Computed values

Task: estimate the DFT (PBEsol) result for Cu_Fe (next to 4 Al and 10 Fe) in triiron aluminide in P4/mmm (substitution level 1/24).
Answer: lattice constant a 2.923 Å, lattice constant c 5.400 Å, mean distance from the doped site to its 14 nearest neighbours 2.644 Å and change in volume per atom -0.168 %

Q: What does DFT (PBEsol) give for the (11-20) surface of MgCd4S5 in R3m (6.2 Å film)?
A: The electron affinity is 3.97 eV.

Task: estimate the WC result for Si_Ga (site 5 of 6) in ordered In₀.₂₅Ga₀.₇₅P₀.₈₇₅As₀.₁₂₅ in R3m (substitution level 1/18).
Answer: calculated gap between filled and empty levels 0.000 eV

Task: estimate the MACE-MPA-0 (machine-learned potential) result for the (010) surface of Cs3NaTe4 in Immm (6.5 Å film).
Answer: surface energy 0.21 J/m2

Q: What does PET-OMat-S+D3(BJ) (machine-learned potential) give for Vac_Sn (q = 0) (next to 3 S and 3 Se) in TiSn₃S₆Se₂ in P3̄m1 (36-atom cell, μ_i = μ_i(pure element))?
A: The formation energy is 2.06 eV.

Q: What does hybrid DFT (HSE06) give for Tl_In (site 1 of 2) in ordered Hf₀.₅Ti₀.₅NiCuIn in P4̄m2 (substitution level 1/8)?
A: The density of states within about 0.4 eV of the Fermi level is 0.326 states/eV per atom.

Task: estimate the hybrid DFT (HSE06) result for Caᵢ (q = 0) in calcium rhodium aluminum silicide (Ca₂Rh₃AlSi₄) in P4̄m2 (30-atom cell, μ_i = μ_i(pure element)) (remark: doubtful: it includes the strain energy of another functional's geometry).
Answer: formation energy 2.85 eV

Q: What does DFT (PBEsol) give for SrPb2Se3 in Immm?
A: The formation energy is -1.04 eV/atom.

Task: estimate the sX-LDA result for Taᵢ (q = 0) in TaPt₂SSe₅ in P3m1 (36-atom supercell).
Answer: density of states within about 0.4 eV of the Fermi level 0.316 states/eV per atom

Q: What does hybrid DFT (HSE06) give for the (112̄0) facet of intermetallic AuAg₄In in P3m1 (film thickness 5.9 Å)?
A: The work function is 4.23 eV.

Task: estimate the hybrid DFT (HSE06) result for the (110) facet of intermetallic CoSn₄ in I4₁/acd (film thickness 4.3 Å).
Answer: density of states within about 0.2 eV of the Fermi level 0.326 states/eV per atom

Task: estimate the DFT (r2SCAN) result for Liᵢ (q = 0) in Mn₂VPO₇ in Cm (33-atom supercell).
Answer: calculated gap between filled and empty levels 0.190 eV

Task: estimate the DFT (PBEsol) result for Sc4PS2 in Cmcm.
Answer: density of states within about 0.4 eV of the Fermi level 0.588 states/eV per atom

Task: estimate the DFT (r2SCAN) result for intermetallic Ti₆NbVCo₈ in I4/mmm (remark: doubtful: the run may have ended in a false, metastable or unconverged electronic or spin state).
Answer: density of states within about 0.4 eV of the Fermi level 0.812 states/eV per atom, spin polarisation near the Fermi level 17.33 % and largest spin moment on one atom 1.536 μB

Q: What does EAM (force field) give for the (101̄1) facet of intermetallic Ag₂Cu₅ in R3̄m (film thickness 11.5 Å)?
A: The surface energy is 1.21 J/m2.

Task: estimate the hybrid DFT (HSE06) result for the (101̄0) facet of intermetallic CaCu₂Al in R3̄m (film thickness 12.1 Å).
Answer: work function 3.58 eV

Task: estimate the DFT (r2SCAN) result for titanium aluminum bromide (TiAlBr₆) in R3̄.
Answer: lattice constant a 6.442 Å, lattice constant c 17.41 Å, density 4.415 g/cm³, mean distance to the nearest neighbour 2.532 Å and mean distance from Br to its 2 nearest neighbours 2.557 Å

Q: What does DFT (r2SCAN) give for Ge_N in cadmium cyanamide in R3̄m (doped with 6.25% germanium)?
A: The lattice constant a is 3.630 Å, the lattice constant c is 14.79 Å, the mean distance from the doped site to its nearest neighbour is 1.816 Å and the change in volume per atom is 6.468 %.

Q: What does DFT (LDA) give for Snᵢ (q = 0) in calcium indium tin telluride (CaIn₂SnTe₄) in P2/m (32-atom cell, μ_i = μ_i(pure element)) (remark: doubtful: it includes the strain energy of another functional's geometry)?
A: The formation energy is 0.55 eV.

Q: What does hybrid DFT (HSE06) give for the (101̄1) facet of mercury arsenide (HgAs₂) in P3̄m1 (film thickness 11.1 Å) (remark: doubtful)?
A: The work function is 4.61 eV.

Q: What does DFT (r2SCAN) give for a (0001) film of Pd3Cu (about 9 Å thick, with Zn for the outermost Cu)?
A: The work function is 4.97 eV.

Task: estimate the r2SCAN+D3(BJ)-ATM+SOC result for intermetallic RhCu₅Al₆ in Cmmm.
Answer: formation energy -0.40 eV/atom

Task: estimate the r2SCAN+D3(BJ) result for magnesium platinum gallium germanide (Mg₃PtGa₃Ge₂) in P6̄2m.
Answer: density of states within about 0.2 eV of the Fermi level 0.165 states/eV per atom

Q: What does DFT (r2SCAN) give for Ti3Cr3Si2 in R32?
A: The density of states within about 0.4 eV of the Fermi level is 1.093 states/eV per atom.